Calculated properties

crystal; symmetry; method; remark; total energy with respect to the Pmmm-ordered phase [meV per atom]
tetragonal GaHgVZn; I4/mmm; HISS; doubtful: it includes the strain energy of another functional's geometry; 17.16
VPdPt; Pmmn; PET-OMat-S (machine-learned potential); -; 2.129